{"formula": "ZnAl2Se2S2", "sg": "C2", "xc": "DFT-r2SCAN", "remark": "signs depend on the cell's orientation", "piezoelectric matrix element e34 (stress-charge form) [C m⁻²]": -0.09, "piezoelectric matrix element e36 (stress-charge form) [C m⁻²]": 0.00}